Calculated properties

Sc3Ga2N5 (R-3m) by r²SCAN0 → calculated Eg^dir 3.802 eV